DFT results

Cd1 In1 K1 P2 (space group P3m1) (temperature: 300) was studied in Boltzmann equation in PET-MAD, on a structure that the potential relaxed and DFT didn't, where its τ$_{4ph}$⁻¹/τ$_{tot}$⁻¹ for heat-carrying phonons at T = 300 K (machine-learned potential, Boltzmann equation) equals 15.3 %, its phonon mean free path at 50% cumulative lattice thermal conductivity at 300 K (BTE, machine-learning potential) equals 26.3 nm, its phonon thermal conductivity along a at 300 K from the BTE with MLIP force constants equals 3.57 W/m-K, its κ$_L$ along b at 300 K (BTE, MLIP) equals 3.57 W/m-K and its c-axis phonon thermal conductivity κ$_{ph}$ at T = 300 K (Boltzmann transport equation, MLFF) equals 1.13 W/m-K.